With hybrid DFT (HSE06), we obtain for tetragonal Zn-Zr-Ti compound ZnZr₂Ti [P4/mmm, tetragonal] a density of states within about 0.2 eV of the Fermi energy of 0.906 states/eV per atom and an avg. Fermi velocity vF of 3.271 10⁵ m/s.

Calculations on tetragonal titanium zinc antimonide (Ti₂ZnSb₃) [P4̄m2, tetragonal] with hybrid DFT (HSE06) yield a density of states within about 0.2 eV of the Fermi energy of 0.447 states/eV per atom.

With DFT (r2SCAN), we obtain for Co2PtNi [I4/mmm] (-3% biaxial strain in the (100) plane, other dimensions held) a density of states within about 0.2 eV of the Fermi energy of 0.712 states/eV per atom, an avg. Fermi velocity vF of 4.324 10⁵ m/s, a spin polarization ratio near the Fermi energy of -63.06 %, a highest spin moment of any atom of 2.002 μ_B, a strain energy Es of 35.70 meV/atom and a direction-averaged in-plane stress σip (positive for tension) of -17.07 GPa.

Calculations on orthorhombic Ba-Ag-Al compound Ba₂Ag₂Al [Immm, orthorhombic] (lattice fixed to that of Sr₂Ag₂Al) with DFT (PBEsol) yield a density of states within about 0.2 eV of the Fermi energy of 0.639 states/eV per atom.

Calculations on rhombohedral gold yttrium telluride (AuYTe₂) [R3m, rhombohedral] with vdW-DF-C09 yield a density of states within about 0.2 eV of the Fermi energy of 0.560 states/eV per atom and an avg. Fermi velocity vF of 1.960 10⁵ m/s.

Calculations on rhombohedral barium nickel bromide (BaNiBr₆) [R3̄m, rhombohedral] with r²SCAN+rVV10 yield a density of states within about 0.2 eV of the Fermi energy of 0.311 states/eV per atom.

With hybrid DFT (HSE06), we obtain for hexagonal tantalum vanadium boride (TaVB₄) [P6/mmm, hexagonal] (lattice fixed to that of ScVB₄) a density of states within about 0.2 eV of the Fermi energy of 0.337 states/eV per atom.

Calculations on tetragonal Ta-W-Ru compound Ta₂WRu₂ [I4mm, tetragonal] with hybrid DFT (HSE06) yield a density of states within about 0.2 eV of the Fermi energy of 0.905 states/eV per atom.